Calculated properties

crystal	space group	case	functional	remark	result
the gas-phase dissociative electron attachment e⁻ + AsOCl2 → AsCl2 + O⁻	-	-	CCSD(T)//ωB97X-D3(BJ)	not checked against measurements	thermodynamic threshold (T = 0 K) 1.92 eV
hydroxylated m-ZrO2(-111) surface (4.5 bridging OH/nm²)	-	reaction O-H* + RuO4 → O-RuO3(OH)*, 1.33 nm² periodic slab model	r²SCAN+rVV10	-	dTS(H–O) of the bond formed in the reaction 1.16 angstrom; dTS(Ru–O) of the bond formed in the reaction 2.19 angstrom; dTS(O–H) of the bond cleaved in the reaction 1.28 angstrom; lower limit of the transition-state imaginary frequency 1261 1/cm; zero-point energy of the transition state less that of the separated reactants -0.08 eV
isolated neutral Lu–Os diatomic system	-	head-on approach along the lowest potential curve found, at the stated c.m. energy	scalar-relativistic LDA	not checked against measurements; lacks spin-orbit coupling, which matters here	r_min(E = 1 eV) 1.690 angstrom; r_min(E = 3 eV) 1.644 angstrom; r_min(E = 10 eV) 1.538 angstrom; r_min(E = 30 eV) 1.388 angstrom; r_min(E = 100 eV) 1.177 angstrom
zirconium orthosilicate	I41/amd	vacancy on the Si sublattice, charge -3, spin 1/2, about Cs symmetry, nucleus: Zr with 8 O at 1.98 to 2.41 Å, 2.15 Å from the atom with the most spin	r²SCAN on HSE06 geometries	this charge is never the stable one	quadrupolar coupling constant of ⁹¹Zr 16.1 MHz; site spin magnetisation (Voronoi-cell integration) -0.007 electrons
CH3NC(CH3)NCH2 adsorbed on Sc/Si-terminated ScSi(010) (axes c < a < b)	-	-	rev-vdW-DF2	this method missed its lab check; the program warned about an electronic state	adsorbate binding energy (negative = attractive) -3.31 eV; E_form (ref. CH4(g), NH3(g), H2(g)) 2.83 eV
bare Cu(111)	-	ordered monolayer of the alcohol C18H38O (R-OH → RO* + ½ H2, R = octadecyl)	optB88-vdW on rev-vdW-DF2 geometries	this kind of calculation missed its lab check	molecular areal density of lowest energy per molecule (candidates 3.64, 4.55 and 5.21) 4.55 molecules/nm²
gas-phase reaction SbI3 + HF → SbFI2 + HI	-	-	r²SCAN-D4//PBE0-D3(BJ)	not checked against measurements; the barrier from the reactants' complex may be much higher	enthalpy of activation at 298 K (one step, relative to separated reactants) 49.1 kJ/mol
HfO2/SiO2 on Si(001) (model 2)	-	Hf atom (bonded to 6 O at 1.96 to 2.19 Å; 1.2 Å into the amorphous HfO2 from the SiO2/HfO2 interface nearest the channel's lower face) in a stack	HSE06 ΔSCF	atoms' shifts narrowly missed their lab check; one small model of the interface; a final state kept from drawing electrons into an empty level; the frozen core made Hf's shifts 21% too large in test molecules	Hf 4f binding energy shift relative to the average inside the amorphous HfO2 -0.24 eV
the gas-phase dissociation GeH2I → GeHI + H	-	-	B2GP-PLYP-D3(BJ)//ωB97X-D3(BJ)	not checked against measurements	dissociation energy at 0 K 1.89 eV
organosilicate glass (SiCOH) with one methyl group to each Si (modelled as Si22C22O33H66)	-	one HCl molecule, at one cell's lowest site, centred 2.17 Å from the nearest atom of the undisturbed glass, closest contact H to O 1.88 Å	r²SCAN+rVV10	not checked against measurements; the glass is a bond-switching model	solution energy (relative to the free gas, negative if bound) -0.35 eV; ZPE correction to E_sol 0.06 eV
gaseous BH(NH3)⁻	-	doublet, in loosely held pieces, anion of: amminehydridoboron	ωB97X-D3(BJ)	the ion is at best metastable	zero-point vibrational energy 1.131 eV; lowest harmonic vibrational frequency 146 1/cm; maximum harmonic wavenumber ν̃_max 3594 1/cm
aqueous equilibrium [Zr(H2O)8]⁴⁺ + F⁻ ⇌ [ZrF(H2O)7]³⁺ + H2O	-	-	PBE0-D3(BJ)/SMD//B3LYP-D4 with no outer waters	the same calculation in ωB97M-V/SMD missed its lab check; the method's mean absolute error on like measurements is 8.8 log units	log₁₀ K_bind (25 °C) 27.6